Al6Zn2Ni in #189 / MACE-MPA-0 (machine-learned potential) / lowest optical-branch frequency at the BZ center (negative for an imaginary mode): 86.25 cm-1